DFT results

[DFT (r2SCAN)] CrTi5 [Cmmm, No. 65]: average Ti Bader charge = 0.26 e, average Cr Bader charge = -1.30 e
[DFT (r2SCAN)] HfN2Ti [I41/amd, No. 141]: resistivity–mean free path product along the worst axis = 10.6 ×10⁻¹⁶ Ω m²
[DFT (r2SCAN)] SnTa6Ti [Amm2, No. 38]: NN Ti–Ta separation = 2.79 Å, minimum Ta–Ta interatomic distance = 2.82 Å, NN Ti–Sn separation = 2.91 Å
[DFT (r2SCAN)] Sc2MgPd4Ga [P4/mmm]: mean atomic volume = 16.4 Å^3/atom
[DFT (r2SCAN)] Ca3In2Zn9 [Immm, No. 71]: Zn 3d PDOS per atom integrated over occupied states = 10, centroid of the occupied Zn 3d PDOS (EF = 0) = -7.55 eV, In 5s PDOS per atom integrated over occupied states = 1.6, centroid of the occupied In 5s PDOS (EF = 0) = -5.93 eV, In 5p PDOS per atom integrated over occupied states = 3.4, centroid of the occupied In 5p PDOS (EF = 0) = -2.97 eV
[DFT (r2SCAN)] Hf2MoRu5B2 [P4/mbm]: ε″ (interband, 0.5 eV) = 5.6, ε″ (interband, 0.75 eV) = 9.0, ε″ (interband, 1 eV) = 15, ε″ (interband, 1.25 eV) = 26, ε″ (interband, 1.5 eV) = 36, ε″ (interband, 2 eV) = 36
[DFT (r2SCAN)] CuMg3O4 [Pm-3m, No. 221]: G = 110 GPa, Young's modulus of elasticity = 274 GPa, Poisson ratio = 0.24, D_calc = 4.50 g cm⁻³, inverse volume compressibility = 175 GPa, universal anisotropy = 0.23
[hybrid DFT (HSE06)] Y3O2(SeO3)2Cl [Pnma]: theoretical band gap = 5.85 eV
[DFT (r2SCAN)] argyrodite ClLi6O5P: dE_g/dP = 99.1 meV/GPa, theoretical dE_g/d ln V = -6.54 eV, theoretical dE_g^dir/d ln V = -6.54 eV, inverse volume compressibility = 66.0 GPa
[DFT (r2SCAN)] AlNiTa [Imma, No. 74]: d ln M/d ln V = 4.39, inverse volume compressibility = 202 GPa
[r2SCAN shifted to the HSE06 gap] K2Li4O6U [P-3m1, No. 164]: direct optical absorption onset E_onset at 1 μm⁻¹ = 5.17 eV, theoretical E_onset − Eg = 1.16 eV, direct optical absorption onset E_onset at 10 μm⁻¹ = 5.34 eV, α at 589 nm (direct transitions only) = 0.00 per μm, theoretical maximum power conversion efficiency of a 0.5 μm thick solar cell from direct absorption = 0.0 %
[DFT (r2SCAN)] CuGaNiZr [F-43m, No. 216]: average volume of zirconium atoms by Bader partitioning = 13.2 Å^3, average volume of nickel atoms by Bader partitioning = 14.9 Å^3, average volume of copper atoms by Bader partitioning = 13.9 Å^3, average volume of gallium atoms by Bader partitioning = 15.2 Å^3